First-principles data

According to GGA-PBEsol, Rh₂PdAuNi₄Ge₄ (I4mm) has a volume per atom of 13.2 Å³ per atom.
According to GGA-PBEsol, BaRuFeO6 (P312) (remark: doubtful) has a minimum optical phonon frequency ω_min at the Γ point (imaginary modes negative) of 92.56 cm⁻¹.
At the r²SCAN level, Zn₂Cd₂SSe₂Te (Amm2) shows an average distance between Zn and its 4 nearest neighbours of 2.500 angstrom.
At the r²SCAN+rVV10 level, AgNi₂Co₃ (P4/mmm) shows a volume per atom of 11.7 Å³ per atom.
According to r²SCAN, Mo₃Ru (Immm) (in the unit cell of Nb₃Ru) has a DOS within ~0.2 eV of E_F of 0.987 states/eV per atom, an average v_F of 3.952 10⁵ m/s, a polarization-averaged intraband plasma energy of 5.636 eV and a bulk resistivity × MFP, directional mean of 7.689 10⁻¹⁶ Ω m².
According to BEEF-vdW, CsC (Immm) has a theoretical VBM–CBM gap of 2.64 eV.
According to r²SCAN, Pd₂AuZn₃ (P4/mmm) (at 10 gigapascals) has an a-axis length of 2.897 angstrom, a cell parameter along the c axis of 9.796 angstrom, a ρ_calc of 12.24 g/cm3, a nearest-neighbor distance averaged over all atoms of 2.603 angstrom, a minimum distance from Au to its nearest neighbors of 2.689 angstrom and a maximum first-shell Au–neighbour separation r_max of 2.897 angstrom.
At the r²SCAN level, ordered AlP₀.₄As₀.₆ (R3m) shows an enthalpy of formation of -0.67 eV per atom.
At the r²SCAN level, KGaSe₂ (C2/c) (+1.6% equibiaxial strain in (001)) (remark: without LO-TO splitting) shows a highest phonon wavenumber at q = 0 (without LO–TO splitting) of 285 cm⁻¹.
At the r²SCAN level, K₂CdPbO₄ (P2/m) shows a theoretical smallest direct gap of 1.337 eV.
At the PBEsol on HSE06 bands + SOC level, InNH₂ (P3m1) (remark: doubtful) shows a 300 K hole mobility along the crystallographic c axis of 0.206 cm²/Vs.
At the DSH level, cubic potassium tetrahydroborate (F4̄3m) shows a theoretical smallest direct gap of 10.21 eV.
According to r²SCAN, K₂AlTlTe₄ (I4̄2m) (remark: without LO-TO splitting) has a highest phonon wavenumber at q = 0 (without LO–TO splitting) of 294 cm⁻¹.
At the HISS level, Ag₂SnSeTe₂ (Cmc2₁) shows a theoretical smallest direct gap of 0.977 eV.
At the HSE level, Ba2Sr2ZnAu (P-4m2) shows a volume per atom of 42.9 Å³ per atom.
According to HSE, Rb2PdH6 (Fm-3m) (-0.8% uniaxial strain along [110]) has a theoretical smallest direct gap of 4.487 eV.